PdNi in P-6m2, No. 187 was studied in DFT (PBEsol), where its electronic DOS in a window of about ±0.2 eV centered on the Fermi energy equals 1.947 states/eV per atom, its spin polarisation near the Fermi level equals -82.10 %, its Voigt–Reuss–Hill shear modulus equals 64.41 GPa, its Young's modulus (Voigt–Reuss–Hill average) equals 175.0 GPa, its elastic constant C11 equals 298.9 GPa and its elastic constant C12 equals 161.7 GPa.
In₂CO in R-3m, No. 166 (-1.6% strain applied along the [0001] axis) was studied in DFT (PBE), where its electronic DOS in a window of about ±0.2 eV centered on the Fermi energy equals 0.191 states/eV per atom, its Fermi velocity averaged over the Fermi surface equals 4.782 10⁵ m/s, its total energy per atom referenced to zero strain equals 2.190 meV per atom and its uniaxial stress (tension positive) equals -3.079 GPa.
Ag₅PBr₂ in R-3m, No. 166 was studied in DFT (PBE), where its electronic DOS in a window of about ±0.2 eV centered on the Fermi energy equals 0.135 states/eV per atom.
A sheet of VNbTe4 was studied in DFT (PBEsol), where its electronic DOS in a window of about ±0.2 eV centered on the Fermi energy equals 0.677 states/eV per atom, its spin polarisation near the Fermi level equals -1.80 % and its largest on-site spin moment equals 0.938 Bohr magnetons.
Within DFT (r2SCAN), hcp hafnium metal in P6₃/mmc, No. 194 (+1.5% biaxial strain parallel to (10-10)) is found to have an electronic DOS in a window of about ±0.2 eV centered on the Fermi energy of 0.682 states/eV per atom, a Fermi velocity averaged over the Fermi surface of 4.471 10⁵ m/s, a total energy per atom referenced to zero strain of 6.281 meV per atom and an average in-plane stress (σxx + σyy)/2 (tensile > 0) of 2.992 GPa.
Within DFT (PBEsol), AlB2-type molybdenum diboride is found to have an electronic DOS in a window of about ±0.2 eV centered on the Fermi energy of 0.485 states/eV per atom and a Fermi velocity averaged over the Fermi surface of 6.523 10⁵ m/s.
Within PBE+SOC, a sheet of NbWSe4 (+1.5% biaxial strain in its plane) is found to have an electronic DOS in a window of about ±0.2 eV centered on the Fermi energy of 0.541 states/eV per atom.
Within r2SCAN+rVV10, copper(II) oxide (CuO) in Cmce, No. 64 (-1.2% biaxial strain parallel to (001)) is found to have an electronic DOS in a window of about ±0.2 eV centered on the Fermi energy of 0.658 states/eV per atom.
Within DFT (r2SCAN), SnHgSeTe in Pmm2 is found to have an electronic DOS in a window of about ±0.2 eV centered on the Fermi energy of 0.195 states/eV per atom and a Fermi velocity averaged over the Fermi surface of 7.530 10⁵ m/s.
GaPtZn₂ in F-43m, No. 216 was studied in vdW-DF-cx, where its electronic DOS in a window of about ±0.2 eV centered on the Fermi energy equals 0.317 states/eV per atom and its Fermi velocity averaged over the Fermi surface equals 8.280 10⁵ m/s.
Heusler SnCoCu₂ was studied in DFT (PBEsol), where its electronic DOS in a window of about ±0.2 eV centered on the Fermi energy equals 0.788 states/eV per atom, its Fermi velocity averaged over the Fermi surface equals 3.858 10⁵ m/s, its spin polarisation near the Fermi level equals -41.73 % and its largest on-site spin moment equals 0.785 Bohr magnetons.
Zn₃CuNi₂ in P4/mmm, No. 123 (-1% biaxial strain parallel to (110)) was studied in DFT (PBEsol), where its electronic DOS in a window of about ±0.2 eV centered on the Fermi energy equals 0.354 states/eV per atom, its total energy per atom referenced to zero strain equals 1.919 meV per atom and its average in-plane stress (σxx + σyy)/2 (tensile > 0) equals -2.615 GPa.
Within DFT (PBEsol), Mo₂WC₃ in P-6m2, No. 187 (-2% strain applied along the [1-100] axis) is found to have an electronic DOS in a window of about ±0.2 eV centered on the Fermi energy of 0.196 states/eV per atom, a total energy per atom referenced to zero strain of 8.245 meV per atom and a uniaxial stress (tension positive) of -12.34 GPa.
Within LAK, elemental gallium-II in I-43d, No. 220 (-1% biaxial strain parallel to (111)) is found to have an electronic DOS in a window of about ±0.2 eV centered on the Fermi energy of 0.361 states/eV per atom.
Within DFT (PBEsol), K3ErI6 in Fm-3m is found to have an electronic DOS in a window of about ±0.2 eV centered on the Fermi energy of 0.940 states/eV per atom, a spin polarisation near the Fermi level of -91.95 % and a largest on-site spin moment of 2.674 Bohr magnetons.
Al₄Cu₂Ni₃Pt in P3m1, No. 156 (+0.5% biaxial strain parallel to (10-10)) was studied in PW91, where its electronic DOS in a window of about ±0.2 eV centered on the Fermi energy equals 0.526 states/eV per atom, its total energy per atom referenced to zero strain equals 0.550 meV per atom and its average in-plane stress (σxx + σyy)/2 (tensile > 0) equals 1.120 GPa.
When unstrained FePd (CuAu type, P4/mmm) is measured, the ordered moment is 2.9 μB (for Fe, ordered state). Within DFT (PBEsol), FePd in Pm-3m, No. 221 (using the CoFe cell parameters) is found to have an electronic DOS in a window of about ±0.2 eV centered on the Fermi energy of 1.328 states/eV per atom and a largest on-site spin moment of 2.696 Bohr magnetons.
CuH2 in P42/mnm was studied in LAK, where its electronic DOS in a window of about ±0.2 eV centered on the Fermi energy equals 0.154 states/eV per atom.
Ti2NbGe6 in C222 (-2% biaxial strain in the (010) plane) was studied in DFT (PBE), where its electronic DOS in a window of about ±0.2 eV centered on the Fermi energy equals 0.345 states/eV per atom and its average in-plane stress (σxx + σyy)/2 (tensile > 0) equals -6.914 GPa.
PtB in Pnma (on the lattice of CoB) was studied in DFT (r2SCAN), where its electronic DOS in a window of about ±0.2 eV centered on the Fermi energy equals 0.200 states/eV per atom.
Within DFT-LDA, AlB₃P₄ in Imm2, No. 44 (remark: doubtful) is found to have an electronic DOS in a window of about ±0.2 eV centered on the Fermi energy of 0.043 states/eV per atom.
Within DFT (PBE), MoVC₂ in R-3m, No. 166 is found to have an electronic DOS in a window of about ±0.2 eV centered on the Fermi energy of 0.549 states/eV per atom and a Fermi velocity averaged over the Fermi surface of 5.254 10⁵ m/s.
Within DFT-LDA, In₂Cd₃Pt₃ in Pmm2, No. 25 is found to have an electronic DOS in a window of about ±0.2 eV centered on the Fermi energy of 0.336 states/eV per atom.
Within DFT (PBEsol), Ni₂W in I4/mmm, No. 139 is found to have an electronic DOS in a window of about ±0.2 eV centered on the Fermi energy of 0.636 states/eV per atom and a Fermi velocity averaged over the Fermi surface of 1.752 10⁵ m/s.